DFT results

- H-terminated Si(001)-(2×1), band of the bend of GeH bonded to B, Ge and two Si (2 modes per cell) at the reacting site after the step BH3(g) + H* → BH2* + H2(g) (at a surface Ge atom next to Ge), 2.4 nm² cell: PBEsol (remark: not checked against measurements; the product may have lower forms; rough, from few k-points) infrared intensity (per cell, summed over both in-plane directions) 260 km/mol
- Q³ α-cristobalite SiO$_{2}$(101) surface (4.9 SiOH nm⁻²), band of the Si-O stretch of OH bonded to Hf and Si (mixed with the motion of the slab's own bonds; one mode per cell) at the reacting site before the step O-HfCl3* + NH3 → O-HfCl2(NH2)* + HCl (earlier: HfCl4 binds at O-H and loses Cl as HCl), 1.6 nm² cell: rev-vdW-DF2 (remark: not checked against measurements; less sure, as it couples to atoms that were held) infrared intensity (per cell, field normal to the surface) 47 km/mol